1. Li2CeCl6 (P-31c, no. 163): r2SCAN+rVV10 distance to the next valence band 0.00 eV
2. CuAlTeSe (I212121, no. 24): r2SCAN distance to the next valence band 0.00 eV
3. NaLaS2 (R-3m, no. 166): r2SCAN+rVV10 shifted to the HSE06 gap onset of direct absorption at 1 per μm 3.81 eV, calculated onset above band gap 0.48 eV, onset of direct absorption at 10 per μm 3.85 eV, direct absorption at 589 nm 0.00 per μm, efficiency of an ideal solar cell 0.5 μm thick by direct absorption 0.2 %
4. ordered IrGa0.2Al0.8 (P4/mmm, no. 123): r2SCAN nearest neighbours (Ir–Al) 2.59 Å, nearest neighbours (Ir–Ga) 2.61 Å
5. Y3Co7Ni2 (R-3m): r2SCAN states at the Fermi level 0.87 per eV per atom
6. BaH2I (Amm2): r2SCAN r2SCAN gap without the coupling 3.57 eV
7. RbIO3 (R3m): r2SCAN electron density of states mass 1.0 m_e, effective density of conduction states at 300 K 2.5e+19 per cm³, distance to the next conduction band 0.00 eV, hole mass 1.2 m_e, hole density of states mass 1.2 m_e, effective density of valence states at 300 K 3.5e+19 per cm³
8. Sr3Al2Sb4 (C2/m): r2SCAN+rVV10 electrons per atom (filled shells, Al 3p) 1.9, electrons per atom (filled shells, Sb 5s) 1.6, band centre from the Fermi level (filled shells, Sb 5s) -9.26 eV, electrons per atom (filled shells, Sb 5p) 4.3, band centre from the Fermi level (filled shells, Sb 5p) -2.47 eV
9. RbPd(SO4)2 (P-1, no. 2): r2SCAN electron density of states mass 4.9 m_e, effective density of conduction states at 300 K 2.7e+20 per cm³, distance to the next conduction band of its spin 2.24 eV, distance to the conduction bottom of the other spin 2.18 eV, hole mass 6.0 m_e, hole density of states mass 8.3 m_e
10. Ba2GdUO6 (Fm-3m, no. 225): r2SCAN+U electron effective mass 2.50 electron masses
11. CsRb2NpF8 (I-4m2, no. 119): r2SCAN magnetic moment 0.17 μB per atom
12. C15H13BrO5S (P-1, no. 2): r2SCAN+rVV10 electron density of states mass 14 m_e, effective density of conduction states at 300 K 1.3e+21 per cm³, distance to the next conduction band 0.35 eV, hole mass 4.7 m_e, hole density of states mass 5.2 m_e, effective density of valence states at 300 K 3e+20 per cm³
13. Mn8Sn2B3 (Pmmn, no. 59): r2SCAN states at the Fermi level 0.41 per eV per atom
14. Sr2Pd5In3 (Ibam, no. 72): r2SCAN nearest neighbours (Pd–In) 2.66 Å, nearest neighbours (Sr–Pd) 3.30 Å
15. LiTl2AsF6 (Fm-3m): r2SCAN shifted to the HSE06 gap refractive index at long wavelengths 1.86, electronic permittivity 3.47, refractive index at 589 nm 1.90, Abbe number 31, onset of direct absorption at 1 per μm 5.31 eV, calculated onset above band gap 0.02 eV
16. YSc3Mg12 (P4/mmm, no. 123): r2SCAN states at the Fermi level per eV per atom of its element (Y 4d) 2.16, states at the Fermi level per eV per atom of its element (Sc 3d) 2.36
17. GaCr2Ti2S8 (Imm2, no. 44): r2SCAN magnetic moment 0.53 μB per atom
18. La2RhZn (P2/m): r2SCAN reflectance (450 nm) 53 %, reflectance (550 nm) 56 %, reflectance (633 nm) 53 %, reflectance (650 nm) 53 %
19. Mn2FeV3(PO4)6 (P1): r2SCAN+U largest spin moment within a sphere 4.32 μB
20. AgUBr6 (P-31m, no. 162): r2SCAN+rVV10 magnetisation 0.045 T
21. AgBiCuF6 (C2/c): r2SCAN+U formation energy -1.97 eV per atom
22. Fe7Ga (I4/mmm, no. 139): r2SCAN site moments (Ga) -0.12 μB
23. Mg3FeRh4 (Pmmm, no. 47): r2SCAN log moment slope with log volume 0.55, hydrostatic bulk modulus 143 GPa
24. Ba2ZnGe (P21/m, no. 11): r2SCAN formation energy -0.47 eV per atom